Computed values

O vacancy in the near-interface region of crystalline monoclinic HfO$_2$(001) on amorphous SiO$_2$, 1.9 Å into the amorphous SiO2 from interface 2, at a site bonded to 2 Si; HSE06 hybrid DFT (remark: one site in one model); total spin moment in charge state 0: 0.00 Bohr magnetons; shortest Si···Si separation across the vacancy, charge state 0: 2.39 Å
HfSi2 in Cmcm, interstitial Hf; PBEsol + transition-state theory with r2SCAN vibrations (remark: the same calculation in r2SCAN missed its lab check on diffusion in compounds; its lowest form is Hf on Si's site plus Si interstitial; a lower path may exist); log10 of the defect diffusion coefficient along the b axis in cm²/s at 300 °C: -35.4
NH$_2$* on NH-precovered Ir(111), 7.8 NH nm⁻², 1.03 nm² cell; optB88-vdW//rev-vdW-DF2 (remark: the same calculation in rev-vdW-DF2 missed its lab check on clean surfaces); reaction energy of formation from gaseous NH$_3$ and gaseous H$_2$: 0.16 eV; change in adsorption energy relative to the clean surface (positive = weaker binding): 0.63 eV
beta-Ga$_2$O$_3$, gallium vacancy defect adjacent to silicon incorporated on the gallium sublattice, charge -1, spin 1/2, on the Ga site with 4 O at a mean 1.84 Å and the Ga site with 4 O at a mean 1.84 Å, about Cs symmetry, nucleus: Si with 6 O at 1.74 to 1.86 Å, part of the defect, 3.82 Å from the atom with the most spin; PBEsol on HSE06 geometries (remark: this charge is never the stable one); atomic spin population (Voronoi partitioning): -0.001 electrons